Compound, Case, Functional, Remark, s-orbital spin population in the atom's PAW sphere [electrons]
low-density amorphous structure of InGaZnO4 at 5.24 grams per cubic centimetre, "H atom (neighbours Zn at 1.74 Å (which has 4 O); nearest O at 2.22 and 2.39 Å) with the most spin in its sphere at interstitial H (charge 0; as H on metal; nearest metals Zn at 1.7 Å, Zn at 2.3 Å, Zn at 2.9 Å, Ga at 3.1 Å and In at 3.4 Å)", DFT-r2SCAN, a learned potential made the glass; this form is never the stable one in HSE06, 0.271